zinc-blende GaAs (F-43m), O on As's site next to S on As's site, charge +1, spin 1/2, about Cs symmetry | DD-PBE0 on HSE06 geometries (remark: this charge is never the stable one) | total spin-up minus spin-down population of the As atoms: 0.31 electrons | total spin-up minus spin-down population of the Ga atoms: 0.55 electrons | total spin-up minus spin-down population of the O atoms: 0.08 electrons | total spin-up minus spin-down population of the S atoms: 0.06 electrons